Sb3O7F (Cmmm), +2% biaxial strain in the (010) plane, other dimensions held by DFT-PBE → theoretical energy band gap 0.00 eV
TiTaWAl9 (Fmm2) by RPBE (remark: doubtful: it includes the strain energy of another functional's geometry) → E_form -0.29 eV per atom
SrCaTi2O6 (P4mm) by DFT-r2SCAN → hole conductivity effective mass (directional harmonic mean) 1.288 m_0
GeAs2CTe5 (P3m1) by rev-vdW-DF2 → mean atomic volume 25.0 Å3/atom